formula, space group, system, functional, smallest HSE06 direct gap between the first and second conduction bands near the band edge (up to 5 eV) [eV]
Mg7Zn5O12, P4/mmm, -, DFT-HSE06, 1.67
pyrochlore scandium pyrogermanate, -, carriers: electrons, DFT-HSE06, 0.00
SrNb6O16, Amm2, -, DFT-HSE06, 0.08
Bi4Ti3O12, Cc, -, DFT-HSE06, 0.19
tin diselenide, Fd-3m, carriers: electrons, DFT-HSE06, 0.02
ordered CdIn0.5Ga0.5GeN3, P1, carriers: electrons, DFT-HSE06, 2.63
Ga4Ge3O12, P2/m, -, DFT-HSE06, 1.44
strontium dialuminate, C2/c, carriers: electrons, DFT-HSE06, 2.46
ordered Cd0.25Zn0.75O, P3m1, -, DFT-HSE06, 2.32
SrSiO2(OH)2, Cc, -, DFT-HSE06, 1.43
Al4Ge3O12, C2/m, -, DFT-HSE06, 2.04
beta-tellurium dioxide, -, carriers: electrons, DFT-HSE06, 0.48